Simulation summary

| formula | space group | functional | remark | result |
|---|---|---|---|---|
| thallium manganese zirconium fluoride TlMnZrF7 | Cmcm | HSE06 hybrid DFT | - | calculated band gap 5.73 eV |
| La4N2S3 | C2/m | r²SCAN+rVV10 | - | bulk over shear modulus 1.94; longitudinal sound speed 4.51 km/s; transverse sound speed 2.49 km/s; mean sound speed 2.78 km/s; Debye temperature 283 K; minimum lattice thermal conductivity 0.62 W/(m K) |
| manganese chromium selenide MnCr2Se4 | C2/m | r2SCAN meta-GGA | - | hole mass (at 9° from the normal to the ab plane) 0.52 m_e; hole mass (along b) 0.60 m_e; hole mass (at 9° from a) 1.9 m_e |
| NiAu2Ga2 | P21/m | r2SCAN meta-GGA | - | shear modulus 34.4 GPa; Young's modulus 94.5 GPa; Poisson ratio 0.38; density 12.3 g/cm³; hydrostatic bulk modulus 126 GPa; universal anisotropy index 1.4 |
| Y-Pd-Cu-Ga compound Y2Pd4CuGa3 | P-4m2 | r2SCAN meta-GGA | - | field gradient Vzz (Y) 3.91 ×10²¹ V/m²; field gradient's asymmetry (Y) 0.16; field gradient Vzz (Cu) -1.14 ×10²¹ V/m²; field gradient's asymmetry (Cu) 0.00; quadrupole coupling size (Cu) 6.05 MHz; highest NQR line (Cu) 3.02 MHz |
| Ca2SiS4 | P21 | r2SCAN meta-GGA | - | elastic constant (C46) -0.7 GPa |
| MnCoRuGa | F-43m | r2SCAN meta-GGA | - | elastic constant (C11) 263 GPa; elastic constant (C12) 145 GPa; elastic constant (C44) 141 GPa |
| NbMoSi | P-62m | r2SCAN meta-GGA | metallic, and in good metals electrons carry most of the heat | electronic thermal conductivity by Wiedemann Franz at 300 K 11 W/(m K); bulk over shear modulus 1.89; longitudinal sound speed 7.08 km/s; transverse sound speed 3.94 km/s; mean sound speed 4.39 km/s; Debye temperature 526 K; minimum lattice thermal conductivity 1.3 W/(m K) |
| Y-Fe-Zn compound Y4FeZn | C2/c | r2SCAN meta-GGA | - | shear modulus 19.4 GPa; Young's modulus 51.0 GPa; Poisson ratio 0.32; density 5.05 g/cm³; hydrostatic bulk modulus 46.4 GPa; universal anisotropy index 0.51 |
| Sc2CO | C2/c | r2SCAN meta-GGA | - | nearest neighbours (Sc–C) 2.25 Å; nearest neighbours (Sc–O) 2.29 Å |
| Rh-Pd-Zn compound RhPdZn6 | Fmmm | r2SCAN meta-GGA | - | reflectance (450 nm) 56 %; reflectance (550 nm) 66 %; reflectance (633 nm) 71 %; reflectance (650 nm) 72 % |
| Sc-Ru-Ir compound Sc8RuIr2 | C2/m | r2SCAN meta-GGA | - | nearest neighbours (Sc–Ir) 2.61 Å; nearest neighbours (Sc–Ru) 2.73 Å |